DFT results

1. tetragonal Y-Rh-In-Al compound YRhInAl4 [P4/mmm]: r2SCAN+SOC mean density of states in a window of roughly ±0.2 eV centred on EF 0.236 states/eV per atom
2. tetragonal Ca-Ag-Cu compound CaAg2Cu4 [I4/mmm]: PBEsol mean atomic volume 15.7 A^3/atom